Calculated properties

With DFT-PBEsol, we obtain for AlGaN₂(112̄0) surface in P3m1 (d_slab = 6.3 Å) a surface energy of 2.11 J/m².
With SevenNet-l3i5 (machine-learned potential), we obtain for the (11-20) surface of InAl2N2As in P3m1 (3.5 Å film) a surface energy of 0.44 J/m².
With DFT-PBEsol, we obtain for chalcopyrite CuGaSe₂(110) surface (d_slab = 5.9 Å) a surface energy of 0.40 J/m².
With DFT-PBEsol, we obtain for the (001) surface of RuTe2 in Pa-3 (9.6 Å film) a surface energy of 1.06 J/m².
Calculations on ZrTiN₂(112̄0) surface in P6̄m2 (d_slab = 9.1 Å) with PET-OMat-S (machine-learned potential) yield a surface energy of 2.06 J/m².
With DFT-PBEsol, we obtain for InBNAs(112̄0) surface in R3m (d_slab = 5.2 Å) a surface energy of 0.95 J/m².
With MACE-MPA-0 (machine-learned potential), we obtain for the (010) surface of RbAuI3 in C2/m (11.8 Å film) a surface energy of 0.07 J/m².
With rev-vdW-DF2, we obtain for Li₂AgGe(101̄1) surface in R3̄m (d_slab = 7.7 Å) (remark: doubtful: it includes the strain energy of another functional's geometry) a surface energy of 1.03 J/m².
Calculations on Cu(111) surface in Fm3̄m (d_slab = 6.3 Å) with EAM (force field) yield a surface energy of 1.50 J/m². Experiment gives Cu (Fm-3m) a mean surface energy of 1.65 J/m² (solid-vapor).
Calculations on CuInAl(110) surface in F4̄3m (d_slab = 6.5 Å) with DFT-PBE yield a surface energy of 0.84 J/m².
Calculations on NiPt(112̄0) surface in P6̄m2 (d_slab = 5.4 Å) with PET-OMat-S (machine-learned potential) yield a surface energy of 2.14 J/m².
Calculations on the (001) surface of RhCu2 in I4/mmm (16.4 Å film) with PW91 (remark: doubtful: it includes the strain energy of another functional's geometry) yield a surface energy of 1.56 J/m².
Calculations on the (100) surface of ThNi2P2 in P4/nmm (6.1 Å film) with DFT-PBEsol yield a surface energy of 1.46 J/m².
Calculations on MgAs₂O₆(100) surface in P4₂/mnm (d_slab = 6.7 Å) with DFT-PBEsol yield a surface energy of 0.64 J/m².
With SevenNet-l3i5 (machine-learned potential), we obtain for the (100) surface of CoMnCTe in Pmn21 (8.8 Å film) a surface energy of -0.01 J/m².
With DFT-PBE, we obtain for LiGeSi(112̄0) surface in R3m (d_slab = 5.8 Å) a surface energy of 0.71 J/m².
Calculations on orthorhombic Ca₂Sn(001) surface (d_slab = 4.8 Å) with rev-vdW-DF2 (remark: doubtful: it includes the strain energy of another functional's geometry) yield a surface energy of 0.90 J/m².
With DFT-PBEsol, we obtain for Cu₂TlS₂(101) surface in I4/mmm (d_slab = 10.7 Å) a surface energy of 0.45 J/m².
With DFT-PBE, we obtain for the (111) surface of Ni in Fm-3m (16.3 Å film) a surface energy of 1.92 J/m². In experiments on Ni (Fm-3m), the mean surface energy is 2.28 J/m² (crystal-vapor).
Calculations on CoNi(001) surface in Fd3̄m (d_slab = 5.2 Å) with DFT-PBEsol yield a surface energy of 2.86 J/m².
Calculations on B19 TiPt(001) surface in Pmma (d_slab = 9.6 Å) with MACE-MPA-0 (machine-learned potential) yield a surface energy of 1.68 J/m².
Calculations on Ta₂NbCN₂(010) surface in Amm2 (d_slab = 13.7 Å) with BLYP (remark: doubtful: it includes the strain energy of another functional's geometry) yield a surface energy of 2.84 J/m².
With DFT (LDA), we obtain for WNb(100) surface in Cmmm (d_slab = 9.6 Å) a surface energy of 3.77 J/m².
With DFT-PBEsol, we obtain for Cu₂O(111) surface in Pn3̄m (d_slab = 4.9 Å) a surface energy of 0.91 J/m².